Q: What does DFT (r2SCAN) give for the (10-10) facet of Y<sub>3</sub>PdZn<sub>3</sub>Ge<sub>2</sub> (space group P-62m) (t<sub>film</sub> = 11.8 Å)?
A: The mean distance to the nearest neighbour is 2.715 Å, the distance between the film's outermost nuclei is 10.76 Å and the shortest distance between two atoms is 2.623 Å.